Compound; Symmetry; System; Method; Calculated smallest direct gap [eV]
AlGa₂BP₄; P-42m, #111; in the unit cell of Ga₂AlBAs₄; DFT (PBEsol); 1.204
spinel cadmium indium oxide; Fd-3m, #227; +2% equibiaxial strain in (110), other strain components zero; HSE03; 2.158
Rb2Ag2ThS4; C2/m; on the lattice of K2Ag2ThS4; HSE06 hybrid DFT; 2.344
CdCu₂SiSe₂Te₂; C2, #5; -; GW (G₀W₀@r2SCAN); 0.979